Computed values

A Zn atom (bonded to 4 O and 1 H; to 4 O without the defect; 1.90 Å from the defect) at an O vacancy holding one H (charge +1; as H on metal; the missing O was bonded to 2 In, 1 Ga and 1 Zn; nearest metals Ga at 1.8 Å, Zn at 2.0 Å, In at 2.5 Å, In at 3.1 Å and In at 3.7 Å) in amorphous InGaZnO4 of low density (5.24 g/cm³) was studied in LAK on r²SCAN geometries (remark: such values missed their lab check; a learned potential made the glass), where its ⁶⁷Zn quadrupolar coupling constant C_Q equals 34.6 MHz.